monoclinic cobalt diarsenide | r2SCAN | shear modulus: 105 GPa | Young's modulus: 252 GPa
Sc4TiNi5 in #123 | r2SCAN | shear modulus: 47 GPa | Young's modulus: 126 GPa
Al2Zr5N3 in R-3m | r2SCAN | shear modulus: 115 GPa | Young's modulus: 279 GPa
GeV4S8 in F-43m | r2SCAN | shear modulus: 46 GPa | Young's modulus: 111 GPa
Zn2Sn2Sb3N in #5 | r2SCAN | shear modulus: 28.8 GPa | Young's modulus: 74 GPa
CuPN2 in #122 | r2SCAN+rVV10 | shear modulus: 108 GPa | Young's modulus: 280 GPa
Cr3Te4 in C2/m | r2SCAN | shear modulus: 29 GPa | Young's modulus: 73 GPa
Y3ZnIn2 in #123 | PBEsol | shear modulus: 36 GPa | Young's modulus: 92 GPa
TiPtSi in #62 | r2SCAN | shear modulus: 105 GPa | Young's modulus: 268 GPa
α-iodic acid (HIO3) | r2SCAN | shear modulus: 16 GPa | Young's modulus: 39 GPa
Rb2KZn2F7 in I4/mmm | r2SCAN | shear modulus: 24 GPa | Young's modulus: 64 GPa
Ti5TaC6 in #12 | r2SCAN | shear modulus: 209 GPa | Young's modulus: 501 GPa
MgTe in F-43m | r2SCAN | shear modulus: 14 GPa | Young's modulus: 37 GPa
Tl2Ge2Se5 in #15 | r2SCAN+rVV10 | shear modulus: 10 GPa | Young's modulus: 27 GPa
Ca6Si6O17(OH)2 in #2 | r2SCAN | shear modulus: 48 GPa | Young's modulus: 119 GPa
ThOs2Ge2 in #139 | r2SCAN | shear modulus: 84 GPa | Young's modulus: 217 GPa
Fe5Co4Ge in #12 | r2SCAN | shear modulus: 109 GPa | Young's modulus: 273 GPa
NaAgS5 in #13 | r2SCAN | shear modulus: 7 GPa | Young's modulus: 18 GPa
ordered Hf1.5Zr0.5C in #166 | r2SCAN | shear modulus: 78 GPa | Young's modulus: 198 GPa
ZrFe3Co3Ga6 in P-1 | r2SCAN | shear modulus: 77 GPa | Young's modulus: 194 GPa
Ga4Ge3O12 in P-1 | r2SCAN+rVV10 | shear modulus: 52 GPa | Young's modulus: 139 GPa
Ag2CdGeTe4 in #82 | r2SCAN+rVV10 | shear modulus: 14 GPa | Young's modulus: 37 GPa
ScMnGe2 in #55 | r2SCAN | shear modulus: 69 GPa | Young's modulus: 163 GPa
Li2BaGa2Ge2 in #166 | r2SCAN | shear modulus: 36 GPa | Young's modulus: 87 GPa